Relaxed structures from a DFT study of the aqueous cleavage of the Ge-Si bond of GeH3-SiH3 (a cluster model of SiGe) by NH2O⁻; 3 further explicit waters

They can include metastable forms and fragments. Learned potentials proposed many of the starting structures.

The reactants' complex (1 Ge, 14 H, 1 N, 4 O and 1 Si atoms, charge -1, singlet), relaxed in B3LYP-D4 in a continuum of water:
21
pbc="F F F"
Ge -1.232 -0.634 -1.578
Si -2.028 -1.979 0.228
O 0.705 0.921 1.111
N 1.152 1.916 0.187
O 3.482 0.802 -0.692
O 1.968 -1.275 0.676
O -1.734 1.459 1.72
H -1.427 0.87 -1.301
H 0.262 -0.891 -1.853
H -2.017 -0.98 -2.864
H -2.044 -3.408 -0.187
H -3.416 -1.585 0.585
H -1.17 -1.85 1.43
H 0.419 2.034 -0.524
H 3.265 -0.076 -0.323
H 1.182 2.812 0.688
H 2.659 1.326 -0.431
H 1.441 -0.403 0.836
H 1.509 -1.707 -0.059
H -2.213 1.425 0.88
H -0.764 1.224 1.473

The products' complex (1 Ge, 14 H, 1 N, 4 O and 1 Si atoms, charge -1, singlet), relaxed in B3LYP-D4 in a continuum of water:
21
pbc="F F F"
Ge -0.861 -1.58 -1.283
Si 1.056 2.084 -1.051
O -0.162 -0.451 0.316
N 1.012 -0.951 0.932
O -1.508 -2.573 -2.854
O 1.072 0.653 3.166
O -1.509 1.148 1.895
H 0.484 -1.327 -1.994
H -0.934 -2.789 -0.319
H -2.009 -0.546 -1.307
H 1.696 3.25 -1.723
H -0.217 1.799 -1.751
H 1.99 0.94 -1.148
H 1.771 -0.901 0.24
H 0.871 -1.954 1.114
H -2.419 -2.87 -2.709
H 0.813 2.452 0.362
H 0.185 1.026 2.999
H 1.174 0.03 2.386
H -1.503 2.016 1.466
H -1.003 0.544 1.264

An intermediate (1 Ge, 14 H, 1 N, 4 O and 1 Si atoms, charge -1, singlet), relaxed in B3LYP-D4 in a continuum of water:
21
pbc="F F F"
Ge -0.784 -0.016 -2.833
Si -0.553 0.417 3.26
O -1.289 0.379 -1.099
N -0.343 1.228 -0.424
O 1.7 -2.107 0.033
O 2.329 0.542 -0.764
O -1.023 -1.778 0.701
H -2.021 -0.759 -3.345
H -0.534 1.332 -3.525
H 0.478 -0.886 -2.763
H 0.547 0.064 4.262
H -0.153 1.885 3.083
H -1.656 0.665 4.289
H -0.452 0.985 0.573
H -0.707 2.183 -0.52
H 1.958 -1.204 -0.255
H 0.748 -2.022 0.269
H 2.539 0.555 -1.71
H 1.383 0.861 -0.71
H -1.248 -1.145 -0.015
H -0.919 -1.178 1.495
